First-principles data

Task: estimate the r2SCAN+U result for Mg30NiCrO32 [No. 123].
Answer: electrons per atom (filled shells, Ni 3d) 8.2, band centre from the valence band top (filled shells, Ni 3d) -5.98 eV, electrons per atom (filled shells, Cr 3d) 4.5, band centre from the valence band top (filled shells, Cr 3d) -2.77 eV, electrons per atom (filled shells, O 2p) 5.5 and band centre from the valence band top (filled shells, O 2p) -5.73 eV

Q: What does r²SCAN give for DyPtF7 [No. 14]?
A: The bulk over shear modulus is 1.73, the longitudinal sound speed is 4.00 km/s, the transverse sound speed is 2.29 km/s, the mean sound speed is 2.54 km/s, the Debye temperature is 315 K and the minimum lattice thermal conductivity is 0.83 W/(m K).

Q: What does r²SCAN give for La2Ni5Pt5 [No. 47]?
A: The states at the Fermi level is 0.69 per eV per atom.

Task: estimate the r²SCAN result for NaEu(SO4)2 [No. 11].
Answer: mean Bader charge (Na) 0.92 e, mean Bader charge (Eu) 2.23 e, mean Bader charge (S) 4.09 e and mean Bader charge (O) -1.42 e

Task: estimate the HSE06 result for C16H14CdN4O2Se2 [P21/c].
Answer: computed band gap 3.43 eV

Q: What does r2SCAN+rVV10 give for LiTl2USe4 [No. 10]?
A: The field gradient Vzz (Li) is 0.012 ×10²¹ V/m², the field gradient's asymmetry (Li) is 0.97, the quadrupole coupling size (Li) is 0.011 MHz and the highest NQR line (Li) is 0.006 MHz.

Task: estimate the r²SCAN result for La2Rh2In [Immm].
Answer: volume 23.5 Å³/atom

Q: What does r²SCAN give for Ti2TaZn2 [I4/mmm]?
A: The mean Bader charge (Ti) is 0.92 e, the mean Bader charge (Ta) is -0.80 e and the mean Bader charge (Zn) is -0.52 e.

Q: What does r²SCAN give for SrMgInAl2 [No. 44]?
A: The colour CIELAB (L*) is 81, the colour CIELAB (a*) is 4, the colour CIELAB (b*) is -1 and the colour CIELAB (C*) is 4.

Task: estimate the r²SCAN result for CdSbS2Cl [No. 62].
Answer: electrons per atom (filled shells, Cd 4d) 10, band centre from the valence band top (filled shells, Cd 4d) -7.74 eV, electrons per atom (filled shells, Sb 5s) 1.9, band centre from the valence band top (filled shells, Sb 5s) -7.84 eV, electrons per atom (filled shells, Sb 5p) 2.3 and electrons per atom (filled shells, S 3p) 4.8

Q: What does r²SCAN give for Sr2Zn4GaSi3 [No. 115]?
A: The electrons per atom (filled shells, Zn 3d) is 9.9, the band centre from the Fermi level (filled shells, Zn 3d) is -7.74 eV, the electrons per atom (filled shells, Ga 4s) is 1.5, the band centre from the Fermi level (filled shells, Ga 4s) is -6.15 eV, the electrons per atom (filled shells, Ga 4p) is 2.8 and the band centre from the Fermi level (filled shells, Ga 4p) is -3.12 eV.

Task: estimate the r²SCAN result for YRuPtSi2 [I-4m2].
Answer: nearest neighbours (Pt–Si) 2.41 Å, nearest neighbours (Ru–Si) 2.41 Å and nearest neighbours (Y–Si) 3.12 Å

Task: estimate the r²SCAN result for Ni2Cu3Zn2 [P-1].
Answer: volume 11.6 Å³/atom

Task: estimate the r²SCAN result for PdPt2B [No. 62].
Answer: absorption of a small sphere in water (400 to 700 nm) 17 μm²/μm³ and absorption of a small sphere in water (700 to 1350 nm) 4.7 μm²/μm³

Q: What does r²SCAN give for Sr2PtScO6 [No. 12]?
A: The mean Bader charge (Sr) is 1.63 e, the mean Bader charge (Pt) is 1.84 e, the mean Bader charge (Sc) is 2.07 e and the mean Bader charge (O) is -1.20 e.

Task: estimate the r2SCAN+rVV10 result for Cs2CaBr3Cl [No. 71].
Answer: electron mass (along b) 0.38 m_e, electron mass (along a) 0.39 m_e and electron mass (along c) 0.42 m_e

Q: What does r2SCAN+rVV10 give for Ba3Au4Sb4 [Immm]?
A: The absorption of a small sphere in water (400 to 700 nm) is 17 μm²/μm³ and the absorption of a small sphere in water (700 to 1350 nm) is 9.3 μm²/μm³.

Q: What does r2SCAN+rVV10 give for Ta2PtTe7 [C2/m]?
A: The resistivity times mean free path along worst axis is 354 ×10⁻¹⁶ Ω m².

Task: estimate the r2SCAN+rVV10 result for C24H34Cl4N2O4Ti [No. 2].
Answer: distance to the next valence band 0.06 eV

Task: estimate the r²SCAN result for ordered PtGa0.25Al0.75 [No. 146].
Answer: computed band gap 0.00 eV

Task: estimate the r²SCAN result for SnNb3S6 [No. 182].
Answer: states at the Fermi level 0.29 per eV per atom

Task: estimate the r²SCAN result for Ca3SiO4Br2 [No. 2].
Answer: bulk modulus 54 GPa

Task: estimate the r²SCAN result for Mn2IrSi [F-43m].
Answer: electrons per atom (filled shells, Mn 3d) 5.7, band centre from the Fermi level (filled shells, Mn 3d) -3.08 eV, electrons per atom (filled shells, Ir 5d) 8.2, band centre from the Fermi level (filled shells, Ir 5d) -3.78 eV, electrons per atom (filled shells, Si 3p) 3.2 and band centre from the Fermi level (filled shells, Si 3p) -4.86 eV

Q: What does r²SCAN give for TiAg4Zn5 [No. 123]?
A: The field gradient Vzz (Ti) is 1.57 ×10²¹ V/m², the field gradient's asymmetry (Ti) is 0.00, the quadrupole coupling size (Ti) is 9.39 MHz and the highest NQR line (Ti) is 2.01 MHz.